Calculated properties

Formula; Space group; System; Functional; Remark; Result
ScAl₃O₆; R3, no. 146; -; rigid-ion Morse (force field); -; "C44 100.2 GPa; Poisson's ratio (Hill) 0.305; speed of sound (longitudinal, polycrystalline) 9.976 km s⁻¹; polycrystalline transverse sound velocity 5.288 km s⁻¹; Debye temperature from elastic constants 839.3 K"
Pb₅Sn₂S₅Se₂; R3m, no. 160; +1.5% biaxial strain in the (10-10) plane; PET-OMAD-S (machine-learned potential); -; average volume per atom 26.2 A^3/atom
Ta2Nb3N5; R-3m; at 20 GPa; PBEsol; -; electronic density of states near the Fermi level (within about 0.2 eV) 0.412 states/eV per atom
BaSi; Cmcm, no. 63; -; PBEsol; without LO-TO splitting; top zone-centre optical mode 344 1/cm